Calculated properties

HSE06-D3(BJ)//r2SCAN+rVV10 run on α-cristobalite SiO2(101) surface with a single-silanol density of 4.9 nm⁻², reaction O-WCl4* + AlEt3 → O-WEtCl3* + AlEt2Cl (ligand swap with a co-reactant; following O-H* + WCl5 → O-WCl4* + HCl; the grafted W is bonded to one O and one OH of the surface), 1.63 nm² cell (remark: not checked against measurements) finished: adsorption energy before reaction, E(adsorbed) − E(separated) = -1.35 eV, ΔE_rxn from the separated reactants to the separated products = -0.96 eV, reaction energy at the most stable site found, from separated reactants to separated products = -0.94 eV, pre-desorption reaction energy, from separated reactants to adsorbed products = -2.22 eV, energy of desorption of the gaseous product = 1.26 eV
ωB97M-V//r2SCAN+rVV10 run on clean amorphous HfO2 surface, etch step SOCl2(g) → Cl (on 1 Hf) + SOCl (on 1 Hf and 1 O), with the surface's O-Hf formed, and Hf-O parted (SOCl2 breaking its S-Cl bond), 1.19 nm² cell (remark: not checked against measurements; one patch of a glass that a learned potential made) finished: E_ads of the reactant prior to reaction (more negative = stronger binding) = -1.44 eV, reaction energy ΔEr from the isolated reactants to the product = -3.16 eV
RPBE//r2SCAN+rVV10 run on Si(110):H (1 H per top Si), etch step (*Si)(*SiH)SiBr2 + HBr(g) → (*SiH)SiBr3 + *SiH (HBr breaking the Si-Si back bond; once the site has reacted with 1 HBr), 1.25 nm² cell (remark: not checked against measurements) finished: E_ads = E(surface + reactant) − E(surface) − E(reactant) = 0.03 eV, energy of the product state with respect to the non-interacting reactants = -2.00 eV
rev-vdW-DF2//r2SCAN+rVV10 run on hydroxylated monoclinic ZrO2(001) (7.5 nm⁻² bridging OH), etch step HF(g) → F (on 1 Zr) + H (on 1 O) (HF splitting its H-F bond, starting over Zr and O), 1.07 nm² cell (remark: not checked against measurements) finished: E_ads = E(surface + reactant) − E(surface) − E(reactant) = -0.63 eV, energy of the product state with respect to the non-interacting reactants = -1.37 eV
r2SCAN+rVV10 run on Ge(111):H (1 H per top Ge), etch step (*Ge)SiH2(OH) + H2O(g) → *GeH + SiH2(OH)2(g) (H2O breaking the last Si-Ge back bond), 1.25 nm² cell (remark: not checked against measurements) finished: E_ads = E(surface + reactant) − E(surface) − E(reactant) = -0.39 eV, ΔE (separated reactants → separated products) = -0.66 eV, energy change on forming the adsorbed products from the separated reactants = -0.91 eV, desorption energy E_des of the volatile product = 0.25 eV
RPBE//r2SCAN+rVV10 run on β-Si3N4(0001) with 6.0 F and 6.0 NH per nm², ligand transfer F* + AlCl3 → Cl* + AlFCl2, which hands Cl to a top Si atom (originally bonded to 3 N and 1 F), 1.50 nm² cell (remark: not checked against measurements) finished: E_ads of the reactant prior to reaction (more negative = stronger binding) = -0.07 eV, ΔE_rxn (separated reactants → separated products) = 0.48 eV, energy of the adsorbed product state with respect to the separated reactants = 0.35 eV, ΔE_des of the gaseous product = 0.13 eV
HSE06-D3(BJ)//r2SCAN+rVV10 run on fluorinated (111) facet of bixbyite In2O3 carrying 3.4 F per square nanometre, ligand transfer F* + AlCl(CH3)2 → Cl* + AlF(CH3)2, which hands Cl to a top In atom (originally bonded to 3 O and 3 F), 1.78 nm² cell (remark: not checked against measurements; the reagent may bind far more strongly at the surface's O) finished: E_ads of the reactant prior to reaction (more negative = stronger binding) = -2.49 eV
rev-vdW-DF2//r2SCAN+rVV10 run on clean InP(001)-2×4 with mixed dimers, reaction Bi(CH3)3(g) → Bi(CH3)2* + CH3* (dissociative adsorption; Bi(CH3)2 goes to the In atom and CH3 to the P atom) at the two atoms of one dimer (bare In and bare P), 2.77 nm² cell (remark: not checked against measurements) finished: E(pre-reaction complex) − E(surface) − E(gas-phase reactant) = -0.53 eV, ΔE from reactants at infinite separation to product = -1.25 eV
r2SCAN+rVV10 run on fluorinated rutile SnO2(110) (9.3 F/nm²), ligand transfer F* + AlCl2(CH3) → Cl* + AlFCl(CH3), which hands Cl to a top Sn atom (originally bonded to 5 O and 1 F), 1.29 nm² cell (remark: not checked against measurements; sensitive to the slab's thickness) finished: E_ads of the reactant prior to reaction (more negative = stronger binding) = -1.39 eV, energy of the adsorbed product state with respect to the separated reactants = -1.77 eV, reaction energy from the separated reactants to the separated products, in the surface's lowest form found = -0.46 eV